Simulation summary

| Compound | Symmetry | System | Method | Theoretical smallest direct gap [eV] |
|---|---|---|---|---|
| NbGaO4(110) | C2/m | 7.2 Å film | r2SCAN meta-GGA | 4.109 |
| In4AlP2As3 | I-4m2 | (100) surface, 6.3 Å film | r²SCAN+D3(BJ) | 1.135 |